Simulation summary

## NaInAs (space group C2/m, monoclinic)
SevenNet-0 (machine-learned potential) results
cell volume per atom: 27.8 Å³ per atom

## LiMgIr4Sn4 (space group P2_1/m, monoclinic), 2 + 2 superlattice
optB88-vdW results
density of states within about 0.4 eV of the Fermi energy: 0.413 states/eV per atom

## VCuIn (space group P4/nmm, tetragonal)
DFT (r2SCAN) results
cell volume per atom: 15.3 Å³ per atom

## FrKAu2Te2 (space group P-3m1, trigonal)
DFT (r2SCAN) results
ρ: 7.272 g/cm^3
mean NN distance: 3.099 angstrom
a: 4.738 angstrom
lattice parameter c: 10.70 angstrom
mean Au–neighbor distance (3 nearest neighbors): 2.735 angstrom

## LaYNi2Au (space group Pmma), 2 + 2 superlattice
PET-OMat-S (machine-learned potential) results
E_f: -0.58 eV atom⁻¹

## Zr2Mn2GaGeC2 (space group P-6m2, hexagonal), 1 + 1 superlattice
DFT-PBEsol results
ρ: 7.080 g/cm^3
mean NN distance: 2.249 angstrom
a: 3.155 angstrom
lattice parameter c: 12.48 angstrom
mean Ga–neighbor distance (6 nearest neighbors): 2.942 angstrom
mean Ge–neighbor distance (6 nearest neighbors): 2.542 angstrom

## CeAuGe (space group P6_3mc, hexagonal)
DFT-PBEsol results
E_f: -0.73 eV atom⁻¹

## ordered Zn0.5Cd0.5S0.25Se0.25Te0.5 (space group C2, monoclinic), 1 + 1 superlattice
PET-MAD-S 1.6+D3(BJ) (machine-learned potential) results
VRH shear modulus G: 19.47 GPa
VRH Young's modulus: 51.91 GPa
highest Gamma-point phonon wavenumber of the calculated cell: 278.9 cm⁻¹
ν (Hill average): 0.333
polycrystalline longitudinal sound velocity: 3.752 km s⁻¹
speed of sound (shear waves, polycrystal): 1.876 km s⁻¹

## AuZn2 (space group Fm-3m, cubic)
DFT (LDA) results
remark: doubtful: it includes the strain energy of another functional's geometry
E_f: 0.09 eV atom⁻¹

## delafossite AgAlO2 (space group R-3m, rhombohedral)
MACE-MPA-0 (machine-learned potential) results
E_f: -2.09 eV atom⁻¹

## chalcopyrite CdSiAs2 (space group I-42d, tetragonal)
hybrid DFT (HSE06) results
hole effective mass mh* harmonically averaged over directions: 0.181 m_e

## ordered AlSiSb0.5P0.5 (space group Pm, monoclinic), 1 + 1 superlattice
HSE12 results
calculated electronic band gap: 1.21 eV

## MnRhCoAl (space group F-43m, cubic)
DFT-PBEsol results
magnetization M: 1.01 Bohr magnetons per atom

## Hf6FeSe2 (space group P-62m, hexagonal)
DFT (r2SCAN) results
E_f: -0.57 eV atom⁻¹

## CuAgCd10 (space group P4/mmm, tetragonal), 1 + 1 superlattice
DFT-PBEsol results
cell volume per atom: 19.3 Å³ per atom

## TiPdSi (space group Pnma, orthorhombic)
AM05 results
remark: doubtful: it includes the strain energy of another functional's geometry
E_f: -0.94 eV atom⁻¹

## CdSbP (space group R3m, rhombohedral)
AM05 results
calculated electronic band gap: 0.00 eV

## ordered BaAl0.5Ga0.5SnH (space group P3m1, trigonal), 1 + 1 superlattice
PET-MAD-S 1.6 (machine-learned potential) results
B0: 42 GPa

## CuAgP2N4 (space group P2221), 2 + 2 superlattice
hybrid DFT (HSE06) results
calculated electronic band gap: 3.48 eV

## CuRu4 (space group C2/m, monoclinic)
OFR2 results
density of states within about 0.4 eV of the Fermi energy: 1.035 states/eV per atom

## La2Y2GePTe2 (space group Cmmm, orthorhombic), 3 + 3 superlattice
PET-MAD-S 1.6 (machine-learned potential) results
E_f: -1.53 eV atom⁻¹

## ordered CuIn0.5Ga0.5O2 (space group R-3m, rhombohedral), 2 + 2 superlattice
DFT (r2SCAN) results
average electron effective mass: 0.52 m_e

## CdZn2BiSb (space group P3m1, trigonal), 3 + 3 superlattice
r2SCAN-L results
remark: doubtful: it includes the strain energy of another functional's geometry
E_f: 0.04 eV atom⁻¹

## Ta2NiRh (space group P2/m, monoclinic), 4 + 4 superlattice
r2SCAN+rVV10 results
cell volume per atom: 14.8 Å³ per atom

## Ti4ZnRh (space group P4/mmm), 1 + 1 superlattice
v2-sregTM results
density of states within about 0.4 eV of the Fermi energy: 0.698 states/eV per atom

## SrCdBiH (space group P4/nmm, tetragonal)
DFT-PBEsol results
remark: doubtful
real part of the complex refractive index at 589 nm: 4.611

## Mn2CoIrPt4 (space group P4/mmm, tetragonal), 2 + 2 superlattice
DFT-PBEsol results
remark: not the ground state
density of states within about 0.4 eV of the Fermi energy: 1.063 states/eV per atom
spin polarisation in the vicinity of the Fermi level: 21.97 %
largest local spin magnetic moment μ_spin: 3.321 μ_B
atomic orbital magnetic moment (most magnetic element): 0.087 μ_B

## zinc-blende Si0.5Ge0.5 (space group F-43m, cubic)
MACE-MPA-0 (machine-learned potential) results
VRH shear modulus G: 42.90 GPa
VRH Young's modulus: 108.2 GPa
elastic stiffness constant C11: 115.4 GPa
elastic stiffness constant C12: 55.12 GPa
elastic stiffness constant C44: 54.34 GPa
ν (Hill average): 0.260

## Ba2Sr2SbBiO (space group Cm, monoclinic), 2 + 2 superlattice
vdW-DF-cx results
remark: doubtful: it includes the strain energy of another functional's geometry
E_f: -1.72 eV atom⁻¹

## ordered TiTa0.5Nb0.5 (space group P2_1/m, monoclinic), 2 + 2 superlattice
MACE-MPA-0 (machine-learned potential) results
remark: doubtful: it relaxed to a cell whose proportions differ from the given one's by over 8%
B0: 133 GPa

## Sb2SSe2, 2D form, two layers, turned 180°, Se over S
DFT (LDA) results
valence band maximum below the vacuum level: 5.29 eV

## Sc2SeSF2 (space group P2_1/m, monoclinic), 4 + 4 superlattice
DFT-PBEsol results
remark: doubtful: the gap is so narrow that the bands may be inverted
hole effective mass mh* harmonically averaged over directions: 0.514 m_e